First-principles data

We ran DFT (r2SCAN) on an O atom (bonded to 1 In, 1 Ga and 2 Zn at 1.90 to 2.18 Å) in amorphous InGaZnO4 (cooled at 270 K/ps) (defect-free, quenched sample 4) (remark: such values missed their lab check; a learned potential made the glass) and found that its C_Q(¹⁷O) is -3.42 MHz and its electric field gradient asymmetry parameter is 0.72.